DFT results

DFT-r2SCAN predicts that Y-site Sr (Sr_Y) in thortveitite-type YDS (1-in-6 replacement) has a substitution energy of 4.6 eV. r2SCAN+rVV10 gives vanadium-site Ni (Ni_V) in wakefieldite (yttrium vanadate) (1-in-8 replacement) a net spin moment of the cell of 5 μB and a largest spin moment on one atom of 2.193 μB. DFT-PBEsol predicts that the neutral O interstitial (O_i) in rhombohedral AcGaF6 (actinium gallium fluoride) [#166] (24-site supercell) has a net spin moment of the cell of 2 μB and a largest spin moment on one atom of 1.457 μB. r2SCAN+SOC predicts that the (11-20) surface of hexagonal LaRhGa intermetallic [#194] (4.4 Å thin film) has a work function of 3.0 eV. WC gives tetragonal Al2GeS [#122] a calculated band gap of 1.1 eV. SevenNet-l3i5 (machine-learned potential) predicts that trigonal Mo2CoNi2Si4 (molybdenum cobalt nickel silicide) [#164] (remark: without LO-TO splitting) has a highest zone-center phonon of 438 cm-1. TM predicts that a (010)-oriented film of KLi2Sb (potassium lithium antimonide) (~14 Å thick, indexed on the ordered crystal's axes, outermost Li replaced by In) has a calculated smallest direct gap of 1.173 eV. DFT-r2SCAN gives tetragonal CN4Nb2Ti3 [#107] a density of states within about 0.4 eV of the Fermi level of 0.390 states/eV per atom. DFT-PBEsol gives the (10-11) surface of Co2Pd3 [R-3m] (9.2 Å film) a work function of 4.9 eV. DFT-r2SCAN predicts that Te-site S (S_Te) in tetragonal ordered HgSe0.5Te0.5 [#122] (1-in-8 replacement) has a lattice constant a of 6.354 Å, a lattice constant c of 12.65 Å, a mean distance from the doped site to its 4 nearest neighbours of 2.618 Å and a change in volume per atom of -1.906 %. DFT (LDA) predicts that Ca substituting for Na in NaH2I [P21/m] (25% Ca) (remark: doubtful) has a net spin moment of the cell of 0.339 μB and a largest spin moment on one atom of 0.037 μB. DD-r2SCANH predicts that a neutral missing Cl atom (V_Cl) (5-fold site) in tetragonal Cs2InCl5 (cesium indium chloride) [#107] (32-site supercell) has a calculated gap between filled and empty levels of 3.507 eV, a net spin moment of the cell of 1 μB and a largest spin moment on one atom of 0.364 μB.